Computed values

1. Cd1 Mg1 Se6 Zn4 (space group #8): HSE06 mean distance d_avg of the 4 nearest atoms from the Se site 2.521 Å